Calculated properties

r²SCAN predicts that trigonal HfVMo2N4 (space group P3m1, #156) (-1% isotropic strain within the (0001) plane) has a perpendicular strain ε_⊥ along the (0001) normal of 0.565 %. r²SCAN predicts that rhombohedral In4AlN4Sb (space group R3m, #160) (-2% isotropic strain within the (0001) plane) has a perpendicular strain ε_⊥ along the (0001) normal of 1.436 %. r²SCAN gives trigonal Ag2CeN2 (space group P-3m1, #164) (+1.2% isotropic strain within the (0001) plane) a perpendicular strain ε_⊥ along the (0001) normal of -1.748 %. HSE06+D3 predicts that rhombohedral Ge2S3H2 (space group R-3, #148) (+1.5% isotropic strain within the (0001) plane) has a perpendicular strain ε_⊥ along the (0001) normal of -1.340 %. PBEsol gives hexagonal cesium manganese bromide (CsMnBr3) (space group P63/mmc, #194) (+2% isotropic strain within the (0001) plane) (remark: not the ground state) a perpendicular strain ε_⊥ along the (0001) normal of -0.543 %. r²SCAN predicts that rhombohedral Ta3Nb4Co6 (space group R-3m, #166) (+1.5% isotropic strain within the (0001) plane) has a perpendicular strain ε_⊥ along the (0001) normal of -1.174 %. PBEsol predicts that trigonal Fe2Mn3Pt (space group P-3m1, #164) (-3.6% isotropic strain within the (0001) plane) has a perpendicular strain ε_⊥ along the (0001) normal of 2.808 %. r²SCAN predicts that rhombohedral Ga3AlPSb3 (space group R3m, #160) (-0.5% isotropic strain within the (0001) plane) has a perpendicular strain ε_⊥ along the (0001) normal of 0.246 %.